Calculated properties

According to r²SCAN+rVV10, Cs3Ge2S4 (space group C2/c, No. 15) has a formation energy from the elements of -0.9 eV atom⁻¹.
According to r²SCAN+U, FeCr(PO4)2 (space group R3, No. 146) has a basal-plane hole effective mass of 38 m_0.
According to r2SCAN, HfAuIn2 (space group P4/mmm, No. 123) has a total DOS at the Fermi energy calculated with SOC of 0.39 per eV per atom.
According to r²SCAN+rVV10, WMoTeSe3 (space group P3m1) has an energy separation between the two highest valence bands of 0.62 eV.
At the r2SCAN level, YRh6Ge4 (space group P-6m2) shows a V/N of 15 Å3/atom.
According to r2SCAN, Cu4GaGe (space group Cmcm, No. 63) has a reflectivity (450 nm) of 61 %, a reflectivity (550 nm) of 74 %, a reflectivity (633 nm) of 74 % and a reflectivity (650 nm) of 75 %.
According to r2SCAN, K2LiBO3 (space group C2, No. 5) has a shear modulus G of 20.2 GPa, a Young's modulus (Y) of 53.4 GPa, a Poisson ratio (ν) of 0.32, a ρ of 2.53 g/cm3, a bulk modulus under hydrostatic loading of 47.6 GPa and an elastic anisotropy (universal index) of 0.84. Experiment gives it a density of 2.42 g/cm³ (single crystal, directly measured density).
According to r2SCAN, Mg2Rh3Bi (space group P-3m1, No. 164) has a total DOS at the Fermi energy calculated with SOC of 0.39 per eV per atom.
According to r2SCAN, La5Cu2Zn (space group I4/mcm) has a magnetization of 0.036 T and an electron spin polarisation at εF of 1 %.
According to r²SCAN+rVV10 shifted to the HSE06 gap, C15H9F5N2O2 (space group P-1) has a RI at 589 nm (vibration direction 25° from b) of 1.50, a refractive index at 589 nm in a direction 33° from the a axis of 1.90 and a 589 nm refractive index for polarization 26° off the c-axis of 1.98.
At the r2SCAN level, HfFe2Pd8 (space group C2/m, No. 12) shows a ρλ along the worst axis of 22.1 ×10⁻¹⁶ Ω m² and a degree of transport spin polarisation of 33 %.
According to r2SCAN, Pd4PtAu3 (space group I4/mmm, No. 139) has an absorptive part of the interband relative permittivity at 3 eV of 11 and an absorptive part of the interband relative permittivity at 5 eV of 4.9.
At the r²SCAN+U level, Ca2VO4 (space group I-42d, No. 122) shows a compression modulus of 79 GPa.
According to r2SCAN, SrMg2Si2 (space group P2_1/m, No. 11) has a ρλ along the worst axis of 366 ×10⁻¹⁶ Ω m².
According to r2SCAN, Sc10Sb3As3 (space group P-62m, No. 189) has a magnetization of 0.088 T and an electron spin polarisation at εF of 3 %.
According to r2SCAN, Lu2HgS4 (space group Fd-3m, No. 227) has an EFG asymmetry (S) of 0.00, a magnitude of the S quadrupole coupling constant of 13.2 MHz and a highest S NQR frequency of 6.62 MHz.